diamond cubic Si in Fd-3m, C_i center, charge -1, spin 1/2, about Cs symmetry, nucleus: Si with 4 Si at 2.33 to 2.36 Å, 5.49 Å from the atom with the most spin, mean of 2 alike by PBEsol on HSE06 geometries (remark: the isotropic part lacks core polarization) → Fermi-contact hyperfine coupling a for silicon-29 -23.4 MHz, anisotropic ²⁹Si hyperfine constant b (A∥ = a + 2b) -0.56 MHz